Calculated properties

α-GaN, Co in an interstitial position, charge +1, spin 1, about C3v symmetry, nucleus: Ga with 4 N at 1.94 to 1.95 Å, 4.06 Å from the atom with the most spin, mean of 3 alike
functional: PBEsol on HSE06 geometries
remark: the isotropic part lacks core polarization
A_iso(⁶⁹Ga): 56.0 MHz
dipolar hyperfine coupling T(⁶⁹Ga) (A∥ = A_iso + 2T): 3.30 MHz